Computed values

| Crystal | Case | Functional | Remark | Adiabatic electron affinity (the anion is in loosely held pieces) [eV] |
|---|---|---|---|---|
| gaseous BBr2(SMe2) | name: dibromo(dimethyl sulfide)boron | ωB97M-V//ωB97X-D3(BJ) | not checked against measurements; a ground state's spin is unsure | 0.88 |